Simulation summary

Co<sub>4</sub>PdZn<sub>5</sub> (P2<sub>1</sub>), double counting: fixed, bands: r2scan, kelvin: 600 by r2SCAN+DMFT at 600 K with a fixed double counting, paramagnetic → calculated paramagnetic-phase band gap from dynamical mean-field theory 0.0 eV, largest long-time local moment (z component, paramagnetic DMFT) 0.51 μ_B, max. local √⟨m_z²⟩ (DMFT) 1.42 μ_B
MgMn<sub>2</sub>Zn (Fm-3m) by r²SCAN → modulus of rigidity (G) 40 GPa, Young's modulus 102 GPa
lithium metaborate (Pca2<sub>1</sub>), (010)-oriented surface by r²SCAN → surface energy σ 0.78 J/m2
LaMnThOsO<sub>7</sub> (Imm2) by r2SCAN+U → mean atomic volume 13.5 A^3/atom